Simulation summary

Task: estimate the LC-ωPBE-D3(BJ)/SMD//B3LYP-D4 result for the breaking of the Si–C bond in Si(CH2SiH3)2F-CH2SiH3 (model cluster for SiC or SiCO) by aqueous HF (3 further explicit waters, etchant at 1 mol/L, associative path) (remark: this method missed its lab check).
Answer: Gibbs energy barrier at 25 °C (largest rise from the reactants or any minimum reached first) 174.3 kJ/mol and log10 of the Eyring rate per bond in s⁻¹ (25 °C, 1 mol/L of etchant) -17.7

Q: What does PBE0-D3(BJ)/SMD//B3LYP-D4 give for the aqueous cleavage of the Si-N bond of Si(NHSiH3)(OH)2-NHSiH3 (a cluster model of silicon nitride) by acid hydrolysis with H3O⁺ (3 further explicit waters, etchant at 1 mol/L, associative path) (remark: this method missed its lab check; the change with temperature is unreliable; ωB97M-V's Si-N barriers are far below those from measured etch rates)?
A: The log10 of the Eyring rate per bond in s⁻¹ (80 °C, 1 mol/L of etchant) is 4.6 and the log10 of the Eyring rate per bond in s⁻¹ (160 °C, 1 mol/L of etchant) is 3.9.

Task: estimate the LAK on r2SCAN geometries result for an O atom (bonded to 1 Ga and 3 Zn; 3.23 Å from the defect) at an O vacancy holding one H (charge +1; as H on metal; the missing O was bonded to 2 Ga and 1 Zn; nearest metals Zn at 1.9 Å, Ga at 2.1 Å, Ga at 2.2 Å, Ga at 3.2 Å and Zn at 3.2 Å) in amorphous Ga-Zn mixed oxide with a molar Ga-to-Zn ratio of 1:1 (remark: such values missed their lab check; a learned potential made the glass).
Answer: quadrupole coupling C_Q of ¹⁷O 3.11 MHz

Q: What does CCSD(T)//ωB97X-D3(BJ) give for the gas-phase dissociative ionization e⁻ + RuOCl4 → RuCl4⁺ + O + 2 e⁻ (remark: not checked against measurements; some of this molecule's thresholds have a large triples correction)?
A: The thermochemical threshold energy at 0 K is 13.10 eV.